Simulation summary

r²SCAN+rVV10 run on (101)-oriented alpha-cristobalite SiO2 with 4.9 Q3 Si-OH surface sites per nm², band of the bend of OH bonded to Mg and Si (mixed with the Si-O stretch of OH bonded to Mg and Si; the lower in wavenumber of 2 such; one mode per cell) at the reacting site after the step Mg-O-H* + HfCl4 → Mg-O-HfCl3* + HCl (earlier: MgCp2 binds at O-H and loses Cp as CpH, then H2O replaces the grafted group's Cp with OH, releasing CpH), lateral cell size 1.6 nm² (remark: the product may have lower forms) finished: relative contribution of the named vibration to the band = 64 %